At the PBEsol level, a thin (11-20)-oriented layer of LiInS2 (about 8 Å thick (on the ordered crystal's own axes)) shows an electron affinity of 3.92 eV. According to PBEsol, W substituting for Nb in MnNbO4 [Cmmm] (1 in 6) has a theoretical ε(lowest unoccupied) − ε(highest occupied) of 0.000 eV. At the PBE level, a thin (0001)-oriented layer of Cu3Sn (about 9 Å thick, with Au for the outermost Sn) shows a work function of 4.76 eV. According to PET-OMat-S (machine-learned potential), VCr3B3C [Amm2, no. 38] has a Voigt–Reuss–Hill shear modulus of 202.1 GPa, an isotropic Young's modulus in the Voigt–Reuss–Hill (VRH) scheme of 494.2 GPa, a Poisson's ratio (Hill) of 0.223, a longitudinal acoustic velocity (polycrystalline average) of 9.517 km s⁻¹, a transverse wave speed cT in a polycrystalline solid of 5.686 km s⁻¹ and a θD from the mean sound velocity of 923.6 K. At the rVV10 level, Ga substituting for Ge in GeSb2STe3 [R3m] (1 in 4) shows a theoretical ε(lowest unoccupied) − ε(highest occupied) of 0.000 eV. At the HSE06@PBE level, a 2D sheet of Bi3SbTe6 [Cm, no. 8] (3 layers) shows a theoretical energy band gap of 0.64 eV. At the PBE level, Cu [Fm-3m] shows a density of electronic states g(E) within roughly 0.2 eV on either side of the Fermi level of 0.278 states/eV per atom and an avg. Fermi velocity vF of 11.52 10⁵ m/s. At the rev-vdW-DF2 level, a 2D sheet of Hf3TiS8 [P2/m, no. 10] (2 layers) shows a theoretical smallest valence-to-conduction band gap at the same k-point of 0.714 eV. At the PBE0@PBE level, neutral antisite aluminum on the indium sublattice (Al_In) (site 1 of 3) in In3AlO6 [R3, no. 146] (40-atom cell) shows a theoretical widest band gap in the vicinity of the Fermi level of 3.759 eV and a theoretical ε(lowest unoccupied) − ε(highest occupied) of 3.759 eV. According to PBE, In3Ga3Al2P8 [C2, no. 5] has a hole conductivity effective mass (directional harmonic mean) of 0.215 m_0 and a ΔH_mix relative to Ga3AlP4 (Pmm2) and In3AlP4 (Pmm2) of 7.888 meV atom⁻¹. According to r²SCAN, AuYSe2 [P3m1, no. 156] has a V/N of 27.4 A^3/atom. At the PBE level, a neutral arsenic vacancy defect (v_As) (site 3 of 3) in In2PAs [Pmm2, no. 25] (24-atom cell) shows a theoretical ε(lowest unoccupied) − ε(highest occupied) of 0.000 eV.